{"compound": "clean W(110) surface", "system": "reaction Ta(NtBu)(NMe2)3 → Ta(NtBu)(NMe2)2* + NMe2* (Ta(NtBu)(NMe2)3 = (tert-butylimido)tris(dimethylamido)tantalum) at a full inhibitor layer of aniline (bound by aniline → C6H6N* + ½ H2; 2.0 per nm²), 1.48 nm² cell", "method": "r2SCAN+rVV10", "reacting Ta-N distance at the transition state [Å]": 2.87, "reacting N-W distance at the transition state [Å]": 3.18}
{"compound": "clean Ru(0001) surface", "system": "reaction Ta(NtBu)(NMe2)3 → Ta(NtBu)(NMe2)2* + NMe2* (Ta(NtBu)(NMe2)3 = (tert-butylimido)tris(dimethylamido)tantalum) at a full inhibitor layer of (dimethylamino)trimethylsilane (bound by SiMe3(NMe2) → SiC5H14N* + ½ H2; 1.9 per nm²), less one molecule per cell,, 1.57 nm² cell", "method": "r2SCAN+rVV10", "remark": "an unconfirmed saddle", "reacting Ta-N distance at the transition state [Å]": 2.40, "reacting Ta-Ru distance at the transition state [Å]": 2.69, "reacting N-Ru distance at the transition state [Å]": 3.05}